## LuOBr (R-3m), sheet, 1 layer
rVV10 results
E_vac − E_CBM: 3.50 eV

## Cu₃SiTe₄ (I4̄2m), point defect Li_Cu (site 2 of 2), site fraction 1/12
LDA results
remark: doubtful: it includes the strain energy of another functional's geometry
substitution energy E_sub: -1.43 eV

## Ca₂Zn₄GeSi₃ (C222)
r²SCAN results
lattice constant a: 5.909 Å
unit-cell edge length b: 5.922 Å
cell length c: 10.44 Å

## MoNi₇ (Fm3̄m), neutral point defect Mo_Ni (next to 12 Ni), 32-site supercell
r²SCAN results
mean density of states in a window of roughly ±0.4 eV centred on EF: 1.068 states/eV per atom
electron spin polarization in an energy window around EF: -11.57 %
largest on-site spin moment: 0.767 μB

## Hf₂TiGa₂ (P4/mbm)
r²SCAN results
formation energy: -0.53 eV/atom

## Ti₃AsSe₃ (P6₃/m), (0001) surface, 8.8 Å thick
r²SCAN results
surface energy per unit area: 0.96 J/m²

## RuRh₄ (C2/m), neutral point defect V_Rh, 30-site supercell, μ_Rh at the Rh-rich limit
vdW-DF-C09 results
remark: doubtful: it includes the strain energy of another functional's geometry
defect formation energy: 2.45 eV

## MnRh2Ga (Fm-3m), (110) surface, 10.6 Å film
r²SCAN results
mean nearest-neighbor separation: 2.576 Å
separation of the film's two opposite outermost atomic planes: 8.657 Å
minimum nearest-neighbour distance: 2.526 Å

## Bi3SbSe3Te3 (Cm), Hf substituting for Bi (site 2 of 3), 1 in 9
r²SCAN+rVV10 results
substitution energy E_sub: -1.86 eV

## BeAg₂SnSe₄ (I4̄2m)
r²SCAN results
average volume per atom: 24.5 Å3/atom

## Ge2SeO3 (P21)
r²SCAN results
me*: 0.41 m₀

## Ag4Zn (C2/m), (001) surface, 9.0 Å film
AM05 results
workfunction: 3.86 eV